At the PBEsol level, Y3Au2Ge4 [C2/m, #12] shows a volume of 20.7 Å³/atom.